Formula & Symmetry & System & Functional & Remark & E$_{form}$ [eV per atom] & lab value \\
\hline
Nb$_{3}$MoC$_{4}$ & I4/mmm & - & MS1 & - & -0.32 & - \\
In$_{6}$GaSb$_{7}$ & R3 & - & DFT (LDA) & - & -0.10 & - \\
ZrSe$_{2}$O$_{6}$ & P$\bar{3}$m1 & - & SevenNet-l3i5+D3(BJ) (machine-learned potential) & - & -1.63 & ZrSe2O6 (phase not stated): formation enthalpy = -1609.5 kJ/mol (298.15 K, HF solution calorimetry) \\
Y$_{3}$Ru$_{2}$Zn$_{4}$ & C2/m & - & DFT (LDA) & doubtful: it includes the strain energy of another functional's geometry & -0.30 & - \\
Hf2CrMn & Fm-3m & - & DFT (PBEsol) & - & 0.03 & - \\
SbSiTe3 & Cm, #8 & Cm ordering, 63% unlike pairs & PET-OMat-S (machine-learned potential) & doubtful: it includes the strain energy of another functional's geometry & -0.01 & - \\
Pb$_{3}$SiC$_{6}$ & R3m & - & TPSS & doubtful: it includes the strain energy of another functional's geometry & 1.43 & - \\
alpha-Ti$_{3}$Au & - & - & r2SCAN+rVV10 & - & -0.27 & - \\
K2Ag2TiS4 & P1 & - & MACE-MPA-0 (machine-learned potential) & - & -0.90 & - \\
BaTiBi$_{2}$ & Cmcm & - & PET-OMAD-S (machine-learned potential) & - & -0.45 & - \\
Na$_{2}$ZnSiSe$_{4}$ & I$\bar{4}$2m & - & PET-MAD-S 1.6 (machine-learned potential) & - & -0.90 & - \\
Ta$_{7}$NbC$_{4}$ & Pm & - & PET-MAD-S 1.6 (machine-learned potential) & - & -0.70 & - \\
NbRh$_{3}$ & P6$_{3}$/mmc & - & DFT (r2SCAN) & - & -0.57 & - \\
LaYO$_{3}$ (lanthanum yttrium oxide) & R3 & - & DFT (r2SCAN) & - & -3.79 & - \\
BaYSe2F & P4/mmm & - & hybrid DFT (HSE06) & - & -2.79 & - \\
Pb$_{2}$ZrO$_{4}$ & I4/mmm & - & SevenNet-l3i5 (machine-learned potential) & - & -1.95 & - \\